First-principles data

r²SCAN+rVV10 gives orthorhombic Tl2BaCeCl8 in Pmmm a calculated direct gap Eg^dir of 0.52 eV and a calculated SOC-corrected band gap of 0.30 eV. r2SCAN meta-GGA gives monoclinic ScSbO3 in C2/c a calculated direct gap Eg^dir of 3.49 eV and a calculated SOC-corrected band gap of 3.37 eV.